Simulation summary

Sc$_{2}$O$_{2}$S [P6$_{3}$/mmc], ε_[1$\bar{1}$00] = +1.5%, uniaxial by GW (G0W0 from PBEsol) -> calculated band gap 3.82 eV
Cd$_{2}$SeTe [P3m1], biaxial ε$_{∥}$ = -0.8%, (0001) plane by PBE+D3 -> volume 31.8 Å³/atom
NdFeCuSi$_{3}$ [P$\bar{6}$m2], constrained to the NdFeAuSi$_{3}$ lattice by DFT-PBE -> mean distance to the nearest neighbour 2.601 Å, mean distance from the Cu site to its 6 nearest neighbours 2.550 Å
KRbAu$_{2}$O$_{4}$ [Amm2], biaxial ε$_{∥}$ = -2%, (001) plane by PBE+rVV10L -> calculated band gap 1.45 eV
cubic MgTi$_{2}$O$_{4}$ by GFN1-xTB (tight binding) -> density of states within about 0.4 eV of the Fermi level 0.941 states/eV per atom
Zn$_{4}$SnSiO$_{8}$ [I$\bar{4}$], constrained to the Zn$_{4}$GeSiO$_{8}$ lattice by DFT (LDA) -> hole mass (harmonic mean over directions) 2.390 m_e
HfTaW$_{4}$ [F$\bar{4}$3m], constrained to the HfZrW$_{4}$ lattice by DFT-r2SCAN -> density of states within about 0.2 eV of the Fermi level 0.425 states/eV per atom
HfMo2ReS8 [P3m1], -4.5% uniaxial strain along [0001], other dimensions held by PBE+D3(BJ) -> net moment 0.04 μB/atom